Computed values

bare Cu(111), reaction Si2Cl6 → Si2Cl5* + Cl* at a full inhibitor layer of aniline (bound by aniline → C6H6N* + ½ H2; 5.4 per nm²), less one molecule per cell,, 1.48 nm² cell, gas at 10 Pa by transition-state theory on r²SCAN+rVV10 (remark: not checked against measurements; an unconfirmed saddle; the inhibitors move aside, over an unknown barrier; with estimated vibrations) -> log10(ν / s⁻¹) of the reaction out of the adsorbed state at 400 °C 13.0, decadic logarithm of the rate coefficient in s⁻¹ for reaction out of the adsorbed state at 400 °C -4.1
bare ruthenium(0001), reaction CoCp2 → Co(C5H5)* + C5H5* (CoCp2 = bis(cyclopentadienyl)cobalt) at a full inhibitor layer of butanethiol (bound by BuSH → C4H9S* + ½ H2; 5.7 per nm²), 1.57 nm² surface unit cell, gas-phase pressure of 10 Pa by transition-state theory on r²SCAN+rVV10 (remark: not checked against measurements; from a constrained structure, not a true saddle; the inhibitors move aside, over an unknown barrier; with estimated vibrations) -> log10(ν / s⁻¹) of the reaction out of the adsorbed state at 250 °C 11.3, decadic logarithm of the rate coefficient in s⁻¹ for reaction out of the adsorbed state at 250 °C -33.3